Computed values

Crystal & Space group & Case & Theory & Remark & Result \\
\hline
surface reaction Al(Me-amd)I2(ads) → Al(Me-amd)I(ads) + I(ads) on IrAl(110) with Al/Ir termination & - & Me-amd: N,N'-dimethylacetamidinate & harmonic transition-state theory on optB88-vdW//rev-vdW-DF2 & the same calculation in rev-vdW-DF2 missed its lab check on barriers; an adsorbate has partly split; the barrier may be too low, as DFT didn't follow the whole path & lg(k$_{fwd}$/s⁻¹) at 200 °C 11.8; lg(k$_{fwd}$/s⁻¹) at 300 °C 11.9; lg(k$_{fwd}$/s⁻¹) at 400 °C 12.1 \\
solid Al(C9H15O2)3 (C9H15O2 has SMILES CCCCC(C(C)=O)=C(C)[O-]) & - & hypothetical molecular crystal isostructural with its cobalt counterpart, space group P-1, 2 formula units per primitive cell & rev-vdW-DF2 & - & average length of the Al–O bonds 1.888 Å; min. intermol. O-H dist. 2.33 Å; shortest H···H contact between neighboring molecules 2.15 Å; shortest C···C contact between neighboring molecules 3.35 Å; min. intermol. Al-C dist. 4.39 Å \\
C diffusion along the coincidence interface of Mo(110) with two sheets of graphene & - & supercell with 16:22 surface unit cells, rotation angle 6.2°, in-plane strains in graphene of -0.1% and -2.6% & RPBE+D4 & the same calculation in r2SCAN missed its lab check; an idealized interface; its electronic state is unsure; its dispersion energy is unsure; some host atoms leave their sites in the lowest form & Arrhenius activation energy for diffusion along [-111], including any point-defect formation term 1.50 eV; Arrhenius activation energy for diffusion along [1-12], including any point-defect formation term 1.50 eV; change in diffusion activation energy from bulk to boundary (direction of lowest activation energy) 0.20 eV; ΔQ + E$_{seg}$ for the direction of lowest activation energy, with ΔQ = Q$_{gb}$ − Q$_{bulk}$ -1.19 eV \\
SiHCl$_3$/Si-terminated NbSi$_2$(10-12) with an Cl precoverage of 9.1 nm⁻² & - & slab cell with a surface area of 1.53 nm² & rev-vdW-DF2 & the surface itself rearranges; the layer rearranges into a lower form than its reference; an adsorbed state may be short-lived; the layer has a lower arrangement that the search missed; the search may have missed a lower arrangement of the layer; may include a further rebuilding of the surface & length of the longest Cl-Si bond within the adsorbed species 2.05 Å; d(Si–H) in the adsorbate 1.47 Å \\
bare Ti(0001) & - & Si atom (in C6H12NSi2; bonded to N and 3 C; one of 2 alike) of reacted SiMe3(NHSiMe3) (split into C6H12NSi2 (on Ti) and 7 × H (on Ti)), coverage 0.84 per nm² & RPBE ΔSCF on r2SCAN+rVV10 geometries & its lab check passed, but had no case like this; other products may be lower & Si 2p3/2 binding energy (referenced to the Fermi level, calibrated to one measured line) 100.60 eV \\
low-cristobalite SiO$_2$(101) (single-silanol coverage: 4.9 nm⁻²) & - & band of the rock of CH3 bonded to N (the 4th highest in wavenumber of 4 such; 3 modes per cell) at the reacting site after the step Hf-O-H* + SiH(NMe2)3 → Hf-O-SiH(NMe2)2* + HNMe2 (earlier: HfCl4 binds at O-H and loses Cl as HCl, then H2O replaces the grafted group's Cl with OH, releasing HCl (three times)), 1.6 nm² per periodic cell & r2SCAN+rVV10 & not checked against measurements; the product may have lower forms & I$_{IR}$ per cell (E ⊥ surface) 2.0 km/mol \\
amorphous In-Ga-Zn oxide (In:Ga:Zn = 5:1:3) & - & O atom (bonded to 3 In and 1 Zn; 3.97 Å from the defect) at interstitial H (charge -1; as a hydroxyl; nearest metals Zn at 2.6 Å, Zn at 2.6 Å, In at 2.6 Å, In at 2.6 Å and Ga at 2.7 Å) & r²SCAN & such values missed their lab check; a learned potential made the glass; metals trap two of the electrons, and in HSE06 such forms are almost never as stable as charge +1; includes a lasting rearrangement of the glass & NQCC C_Q for ¹⁷O 2.37 MHz; η$_Q$ 0.54 \\
Pt impurity at the coincidence-matched Ru(0001)/Ta(110) (bcc) heterointerface & - & solute coverage 1 atom per 0.76 nm², 6:5 coincidence cell, 19.5° rotation, Ta strained 0.2% and -1.8% & r²SCAN & not checked against measurements; an idealized interface, with no sites tried inside the Ta; the conductor would break within itself first & E$_{seg}$^FS (solute on the Ta fracture surface vs. substitutional in bulk Ru, negative if bound) -1.53 eV \\
amorphous InGaZnO_x (In/Ga/Zn molar ratio 1/1/4) & - & O atom (neighbours Ga at 1.85 Å (which has 4 O), Zn at 1.97 Å (3 O), In at 2.10 Å (5 O); 2.73 Å from the defect) at an O vacancy holding one H (charge +1; as H on metal; the missing O was bonded to 1 In and 2 Zn; nearest metals Zn at 1.7 Å, Zn at 1.7 Å, Zn at 2.8 Å, In at 3.0 Å and In at 3.3 Å) & LAK on r2SCAN geometries & such values missed their lab check; a learned potential made the glass; includes a lasting rearrangement of the glass & NQCC C_Q for ¹⁷O 3.97 MHz; η$_Q$ 0.79 \\
β-Ga2O3 & C2/m & Be on Ga's site next to Ti on Ga's site, in its lowest form at each charge & DD-r2SCAN & the supercell may bias an open shell's anisotropy; not checked against measurements & lowest principal elastic dipole moment at charge +1 and E$_F$ = E$_v$ (positive sign: defect expands the lattice) -7.9 eV; median eigenvalue of P$_{ij}$ for q = +1 and E$_F$ = E$_v$ (positive = lattice expansion) -7.0 eV; largest principal value of the elastic dipole tensor in charge state +1 with the Fermi level at the VBM (positive for lattice expansion) -2.3 eV \\
bilayer of HfSSe (Se-Hf-S from the bottom) on GaSe with its upper layer shifted 7/12 of the cell's long diagonal from AbbA AbC stacking & - & sites lettered bottom to top, anions in capitals, strained to a common lattice, AbbA BcA at 1/3 & r2SCAN+rVV10 & not checked against measurements & ΔE$_{stack}$ (reference: AbbA BcA) 16.14 meV per unit cell; interlayer gap Δz between the interfacial atomic planes 3.326 Å; electrostatic potential offset between vacuum plateaus (top minus bottom) 65.2 mV \\
the reaction WCl5(g) + 5/2 CH3CH(CH3)OH(g) → W(s) + 5/2 CH3C(CH3)O(g) + 5 HCl(g) & - & - & ωB97M-V with measured sublimation enthalpies & this method missed its lab check & enthalpy of reaction at 298 K 1.26 eV \\
initially bare Cu$_2$O(111) after substitution of 2.4 O per nm², each by 2 Cl & - & 1.24 nm² slab cell & HSE06//r2SCAN+rVV10 & a rebuilt layer, which a real surface needn't reach; its electronic state is in doubt & E$_{vac}$(modified) − E$_{vac}$(unmodified), each relative to the potential deep in the slab 0.80 eV \\
initially bare hexagonal La2O3(0001), after adsorbing 11.6 HCl per nm² & - & 1.20 nm² cell & r2SCAN+rVV10 & a rebuilt layer, which a real surface needn't reach; from a provisional projection & ⟨ICOHP⟩ of intact La–O back bonds, before modification, surface La sites taking up 2 added Cl -3.48 eV; ICOHP_avg,after of retained La–O back bonds for surface La coordinated by 2 added Cl -3.90 eV \\
the aqueous cleavage of the Ti-O bond of Ti(OH)3-OTi(OH)3 (a cluster model of TiO2) by acid hydrolysis with H3O⁺ & - & 3 further explicit waters, etchant at 1 mol/L, hydrolysis & ωB97M-V/SMD//B3LYP-D4 & this method missed its lab check; includes the metal's uptake of water; the metal may hold too few waters; forms with a further bridge, which can be much lower, were left out & G(reactant complex) − G(separated reactants) at 25 °C -16.9 kJ mol⁻¹; G(TS) − ΣG(isolated reactants) for Ti–O bond cleavage at 25 °C 23.0 kJ mol⁻¹; Gibbs free energy of the product complex relative to the separated reactants at 25 °C 4.4 kJ mol⁻¹ \\
MnCl$_2$(10-14) & - & reaction Mn(PEt3)* + 2 Cl* → Mn vacancy + MnCl2(PEt3)(g) at a top Mn atom (originally bonded to 5 Cl), 1.58 nm² slab cell & RPBE//r2SCAN+rVV10 & not checked against measurements & E$_{des}$ of the etch product 0.61 eV \\
S diffusion along the coincident-site Ir(111)/TaN(0001) heterointerface (N-terminated, WC-type TaN) & - & near-coincidence 16:13 cell, rotated through 13.9°, TaN layer under 2.7% and 2.7% in-plane strain & r²SCAN & this method missed its lab check; an idealized interface & Arrhenius activation energy for diffusion along [-101], including any point-defect formation term 1.70 eV; Arrhenius activation energy for diffusion along [1-21], including any point-defect formation term 1.70 eV; change in diffusion activation energy from bulk to boundary (direction of lowest activation energy) -1.02 eV; ΔQ + E$_{seg}$ for the direction of lowest activation energy, with ΔQ = Q$_{gb}$ − Q$_{bulk}$ -3.51 eV \\
Mg/Ta co-doped tetragonal Hf$_{0.5}$Zr$_{0.5}$O$_2$ (P42/nmc) with 6.25% Mg and 12.5% Ta on the cation sites & - & relaxed lattice parameters and positions (zero stress), one Hf$_{13}$Zr$_{13}$Ta$_4$Mg$_2$O$_{64}$ SQS, no configurational averaging & PBEsol & not checked against measurements; the tetragonal cell is distorted, and is tetragonal only on average & shortest edge length of the pseudo-cubic unit cell 5.037 Å; middle pseudocubic lattice parameter 5.054 Å; pseudocubic long-axis length 5.173 Å \\
bare Ru(0001) slab & - & surface Ru atom (bonded to 9 Ru, and to 2 C of the adsorbate; 0.1 Å above the adsorbate-free surface's top heavy atom) beside reacted Ru(EtCp)2 (rearranged), 0.99 nm⁻² coverage & RPBE ΔSCF on r2SCAN+rVV10 geometries & its lab check passed, but had no case like this; other products may be lower & Ru 3d5/2 binding energy (referenced to the Fermi level, calibrated to one measured line) 279.72 eV; Ru 3d5/2 relative binding energy (substrate line set to zero) -0.27 eV \\
W_In defect near the interface between amorphous HfO$_2$ and the amorphous In$_3$GaZn$_2$O$_8$ beneath it & - & distance to interface 2 = 0.7 Å, in a-In$_3$GaZn$_2$O$_8$, O coordination number 6 & r²SCAN & one site in one model; includes a wider rearrangement of the stack; not converged with the cell's size & effective correlation energy U (negative for negative-U behavior), charge state +2 -1.53 eV \\
Co_Al at the RuAl(110)/α-quartz SiO$_2$(0001) coincidence interface with O-terminated SiO$_2$ & - & most stable site, solute coverage 1 atom per 1.26 nm², 10:6 coincidence cell, 0° rotation, SiO$_2$ strained 1.1% and -1% & r²SCAN & an idealized interface, with no sites tried inside the SiO2; the partner has distorted; the host has moments that may be an artifact; the interface was relaxed in a higher electronic state & solute-to-nearest-Al distance for the Co solute 2.46 Å; solute-to-nearest-Ru distance for the Co solute 2.50 Å; solute-to-nearest-O distance for the Co solute 3.17 Å; Q$_{Bader}$(Co solute) -0.09 e; Hirshfeld-partitioned magnetic moment of solute Co 1.98 Bohr magnetons; cobalt solute atomic volume from Voronoi analysis 13.3 Å³ \\
Hf$_{0.5}$Zr$_{0.5}$O$_2$ (polar orthorhombic, No. 29) doped with Y on 6.25% of cation sites and H on 3.12% of anion sites & - & zero stress, one Hf$_{15}$Zr$_{15}$Y$_2$O$_{62}$H$_2$ SQS supercell, coherent switching path through the t-phase & r²SCAN & not checked against measurements & energy barrier for polarization reversal 56.1 meV per formula unit; ΔE(reversed − initial), same dopant site occupancy 19.0 meV per formula unit; P$_s$ = ΔP/2 along the c axis 47.9 μC/cm² \\
normal Si-O bond in the near-interface region of SiO$_2$ on Si-strained Si$_{0.75}$Ge$_{0.25}$(001) & - & 0.8 Å into the amorphous SiO2 from interface 1, total charge 0, reaction: Si-O + NH3 → Si-NH2 + H-O & r²SCAN & one path at one site in one model; may include a change elsewhere in the stack; only H's modes are counted, with one too many at the saddle; not checked against measurements & zero-point energy contribution to the forward reaction barrier for hydrogen (¹H) -0.139 eV; ZPE(TS) − ZPE(initial state), D isotope -0.099 eV; ΔZPE of the reverse barrier with hydrogen -0.101 eV; zero-point energy correction to the reverse barrier for deuterium -0.072 eV; zero-point energy contribution to ΔE of reaction, with hydrogen -0.038 eV; ΔZPE of reaction for D -0.027 eV \\
C_O defect near the interface between amorphous Al$_2$O$_3$ and the amorphous In$_3$GaZn$_2$O$_8$ beneath it & - & d$_{int}$ = 0.3 Å (in a-Al$_2$O$_3$, from interface #1) & HSE06 & one site in one model; one charge is only metastable; includes a wider rearrangement of the stack; an unsure charge correction; this method missed its lab check & +6/+4 CTL referenced to the VBM of amorphous In$_3$GaZn$_2$O$_8$ 2.69 eV \\
reaction Co(CH3N(CH2)CH2CH2N(CH3)CH3)* → Co* + CH3N(CH2)CH2CH2N(CH3)CH3* on Al/Co-terminated CoAl(110) precovered with 2.2 I per nm² & - & slab cell with a surface area of 0.91 nm² & r2SCAN+rVV10//rev-vdW-DF2 & the same calculation in rev-vdW-DF2 missed its lab check on clean surfaces' barriers; the barrier may be too high, as the path starts above the reactants' lowest state; the energy of spin polarization is rev-vdW-DF2's; only an estimate, as no saddle converged; the slab's lower magnetic state isn't used; the clean surface's value is doubtful & E$_{TS}$(covered) − E$_{TS}$(clean), both relative to the gas phase -0.03 eV \\
the aqueous reaction H3PO4 + Ge(OH)2(OGeH3)2 → P(O)(OH)2(OGe(OH)2(OGeH3)) + GeH3(OH) & - & undissociated molecules at 1 mol/L in pure water, no explicit solvent & PBE0-D3(BJ)/SMD//B3LYP-D4 & checked against only a few measurements & ΔG$_{rxn}$ at 25 °C -2.8 kJ mol⁻¹ \\
surface-fluorinated α-Al$_2$O$_3$(0001), 15.3 F nm⁻² & - & reaction Al* + 3 F* + 2 CH3SH(g) → Al vacancy + AlF(SCH3)2(g) + 2 HF(g) at a top Al atom (originally bonded to 3 O and 3 F), 1.37 nm² slab cell & RPBE//r2SCAN+rVV10 & r2SCAN+rVV10 missed its lab check on which materials etch & overall reaction energy, normalized per atom removed 3.89 eV \\
amorphous In-Ga-Zn oxide (In:Ga:Zn = 4:1:1) & - & O atom (bonded to 2 In and 1 Ga; 3.80 Å from the defect) at an O vacancy holding two H (charge 0; as two H on metals; the missing O was bonded to 3 In; nearest metals In at 2.1 Å, In at 2.2 Å, In at 2.2 Å, In at 3.0 Å and In at 3.4 Å) & HSE06 on r2SCAN geometries & such values missed their lab check; a learned potential made the glass & NQCC C_Q for ¹⁷O 4.61 MHz \\
the reaction Al(N(CH3)2)3* → Al(N(CH3)2)2* + N(CH3)2* on Al/Sc-terminated Al3Sc(111) precovered with 2.0 acac per nm² & - & 2.03 nm² cell, acac: acetylacetonate & harmonic transition-state theory on rev-vdW-DF2 & this method missed its lab check on clean surfaces' barriers; the layer rearranges into a higher form than its reference, and a lower one may exist; may be too fast, as any rise to the separated fragments isn't counted & lg(k$_{fwd}$/s⁻¹) at 200 °C 5.2; lg(k$_{fwd}$/s⁻¹) at 300 °C 6.6; lg(k$_{fwd}$/s⁻¹) at 400 °C 7.6 \\
Al$_2$Au & Fm-3m & vacancy-mediated migration of rhodium, occupying the Al lattice site, associated with a missing Al atom & r²SCAN & - & net Bader charge of the Rh atom in the transition state -1.06 e; local magnetic moment on Rh in the transition state 0 Bohr magnetons; transition-state relaxation volume 1.6 Å³; d$_{min}$(Rh-Al) at the TS 2.50 Å; d$_{min}$(Rh-Au) at the TS 2.65 Å \\
Si vacancy defect near the (111) Si/SiO$_2$ interface & - & 1.5 Å deep on the Si side of interface 2, 4 Si bonds at the site & HSE06 & one site in one model; one charge is only metastable; a nearby site is lower; a lower state of another sort isn't counted; includes a wider rearrangement of the stack; the carrier is trapped on other atoms nearby; this method missed its lab check; includes rebonding & energy level above the valence band of silicon for a vertical change of charge state from -2 to -1 0.97 eV; lattice relaxation energy following the vertical -2 → -1 transition 0.65 eV; mass-weighted structural difference between the equilibrium geometries in charge states -1 and -2 24.0 amu^½ Å \\
single tungsten adatom on Mo(110) whose surface layer is a quarter Ag & - & - & transition-state theory on PBEsol with r2SCAN+rVV10's prefactor & not checked against measurements; the adatom is metastable, as it's lower once it enters or rearranges the surface; the added element's arrangement is assumed & Γ$_{hop}$ per path in the easiest direction at 25 °C 3.9e-17 s⁻¹; Γ$_{hop}$ per path in the easiest direction at 100 °C 2.4e-11 s⁻¹; Γ$_{hop}$ per path in the easiest direction at 250 °C 9.4e-05 s⁻¹; Γ$_{hop}$ per path in the easiest direction at 400 °C 0.43 s⁻¹ \\